Computed values

| Formula | Symmetry | Case | Method | Conduction band minimum below the vacuum level [eV] |
|---|---|---|---|---|
| K2OsO2Cl4 | I4/mmm | (101) surface, 21.7 Å film | DFT-LDA | 4.49 |
| SrS3 | Aea2 | (010) surface, 4.0 Å film | DFT (PBEsol) | 3.28 |
| Al₄NP₃ (112̄0) surface | R3m, no. 160 | 7.4 Å film | DFT-LDA | 4.32 |
| Ba3GeO | Pnma | (100) surface, 7.5 Å film | SOGGA | 1.67 |
| Li2BaCaP2 | P-3m1 | (11-20) surface, 6.6 Å film | DFT (r2SCAN) | 2.26 |
| UBi₂O₆ (uranium bismuth oxide) | P3̄m1, no. 164 | (101̄1) face, 9.5 Å film | HISS | 3.23 |
| gallium selenide | - | two-dimensional crystal | DFT (r2SCAN) | 3.47 |
| Mg₂Cd₃S₄Se (112̄0) surface | R3m, no. 160 | 6.2 Å film | hybrid DFT (HSE06) | 3.42 |
| lithium oxide (001) surface | P4₂/mnm, no. 136 | 4.6 Å film | DFT (PBEsol) | 2.13 |
| Ta2RuNiSi2 | R3m | (11-20) surface, 4.1 Å film | SCAN+rVV10 | 4.34 |
| Ca₃SeC₃ (112̄0) surface | P6̄m2, no. 187 | 6.1 Å film | hybrid DFT (HSE06) | 2.62 |
| zinc metasilicate (112̄0) surface | R3m, no. 160 | 11.0 Å film | DFT (PBEsol) | 4.24 |